Task: estimate the HSE06 result for BaCu₂O₂ (#141) (at the lattice parameters of SrCu₂O₂).
Answer: theoretical lowest direct band-gap energy E_dir 2.588 eV

Q: What does r2SCAN+SOC give for Ti₃VC₂P₂ (#164)?
A: The theoretical energy band gap is 0.00 eV.

Task: estimate the HISS result for C16H2Br2F10N4 (P-1) (at 6 GPa).
Answer: theoretical energy band gap 2.62 eV

Q: What does HSE06 give for Mo8Cr (I4/mmm) (+2% biaxial strain in the (001) plane)?
A: The DOS near E_F (about ±0.2 eV) is 0.461 states/eV per atom.